Computed values

[HISS] monoclinic HfO2 (P21/c), C on O's site, on the O site with 4 Hf neighbours at a mean 2.20 Å, net spin 1 μB at charge -1 and 0 μB at charge -2 (remark: one charge is never the lowest (negative U); such barriers missed their lab check, and real ones can be far lower): classical electron capture barrier at charge -1 from the configuration coordinate diagram = 0.85 eV, nonradiative electron capture barrier in the Marcus approximation, charge state -1 before capture = 0.82 eV
[DD-r2SCAN] Si, H–Ge complex (Hᵢ–Ge_Si), net spin 1 μB at charge 0 and 0 μB at charge -1, in a metastable form at charge 0 (remark: one charge is never the lowest (negative U); from an extrapolated curve; such barriers missed their lab check, and real ones can be far lower): classical electron capture barrier at charge 0 from the configuration coordinate diagram = 0.79 eV, classical activation energy for hole capture at charge -1, from the CC diagram = 0.25 eV
[r²SCAN] beta-Si3N4 (P63/m), Si on N's site next to a vacancy of N, on the N site with 3 Si neighbours at a mean 1.74 Å and the N site with 3 Si neighbours at a mean 1.74 Å, net spin 1 μB at charge -1 and 0 μB at charge -2 (remark: one charge is never the lowest (negative U); such barriers missed their lab check, and real ones can be far lower): classical electron capture barrier at charge -1 from the configuration coordinate diagram = 0.72 eV, nonradiative electron capture barrier in the Marcus approximation, charge state -1 before capture = 0.49 eV, Marcus barrier for hole capture in charge state -2 = 1.83 eV